Computed values

formula; symmetry; system; functional; remark; energy of formation [eV per atom]
orthorhombic Ti2MnPt2CoAl2; C222; C222 order; PBEsol; -; -0.75
tetragonal manganese aluminum germanide; I4mm; -; SCAN+rVV10; -; -0.19
rhombohedral LuClAt2; R3m; -; r²SCAN+D3(BJ); -; -1.67
tetragonal Au3Ni5; I-4m2; -; TM; doubtful: it includes the strain energy of another functional's geometry; 0.12